Calculated properties

ordered Sn0.25Si0.25Ge0.5 in Pmm2 (-2.4% uniaxial strain along [100]) was studied in DFT-LDA, where its theoretical bandgap energy equals 0.00 eV.